DFT results

According to DD-PBE0 on HSE06 geometries, Ag_Ge in diamond-cubic Ge in Fd-3m (at the measured lattice, charge -2, spin 1/2, about Cs symmetry, nucleus: Ge with 4 Ge at 2.45 to 2.46 Å, 4.01 Å from the atom with the most spin, mean of 2 alike) (remark: probably depends on the cell's size; sensitive to the k-mesh; the isotropic part lacks core polarization) has an isotropic ⁷³Ge hyperfine constant of -8.94 MHz and a ⁷³Ge anisotropic hf coupling A_aniso (A∥ = A_iso + 2A_aniso) of -1.88 MHz.